DFT results

## bare Pt(111) substrate, ordered monolayer of the phosphonic acid C2H7O3P (R-PO(OH)2 → RPO3H* + ½ H2, R = ethyl), coverage 3.75 molecules nm⁻², 1 per surface cell
rev-vdW-DF2 results
average number of molecule–surface bonds: 2 per molecule
mean molecule–substrate oxygen–platinum bond distance: 2.17 Å

## bare (110)-oriented RuAl surface, ordered monolayer of the phosphonic acid C7H9O3P (R-PO(OH)2 → RPO3H* + ½ H2, R = benzyl), coverage 3.19 molecules nm⁻², 2 per surface cell
rev-vdW-DF2 results
remark: r2SCAN+rVV10's magnetism here may be an artefact
average number of molecule–surface bonds: 3 per molecule
mean molecule–substrate oxygen–aluminum bond distance: 2.00 Å
mean molecule–substrate oxygen–ruthenium bond distance: 2.29 Å

## bare wurtzite ZnO(10-10), ordered monolayer of C6H6O (R-OH → RO* + H*, R = phenyl, H* on a surface anion), 2.39 molecules per nm², 2 per cell
rev-vdW-DF2 results
average number of molecule–surface bonds: 2 per molecule
mean molecule–substrate oxygen–zinc bond distance: 2.00 Å
mean molecule–substrate carbon–zinc bond distance: 2.23 Å